DFT results

TASK predicts that an interstitial C defect in the near-interface region of a SiO2/4H-SiC(1-100) stack (within the a-SiO2 film, 5.7 Å away from interface no. 1, (1 O, 1 Si)-coordinated at net charge +2, (1 O, 2 Si)-coordinated at net charge -2) (remark: one site in one model; includes a wider rearrangement of the stack; its depth differs with its charge; the same calculation in HSE06 missed its lab check) has an effective correlation energy U_eff at charge state +1 of 0.21 eV. TASK predicts that interstitial O near the monoclinic HfO2(001)/amorphous SiO2 interface (2.1 Å into the monoclinic HfO2 from interface 1, bonded to 1 O at charge +2, bonded to 1 Hf + 2 Si at charge -2) (remark: one site in one model; includes a wider rearrangement of the stack; the defect moves or rebonds away from this site; not converged with the cell's size; the same calculation in HSE06 missed its lab check) has an effective correlation energy U_eff at charge state -1 of -1.24 eV.